First-principles data

zirconium(IV) oxide (ZrO2) in P21/c, #14, baddeleyite structure, a < b < c, β = 99°, (011)[100] shear, all other stress components relaxed | r²SCAN | distance between the Zr-O neighbours that the load stretches most (at 14% shear strain) 2.506 Å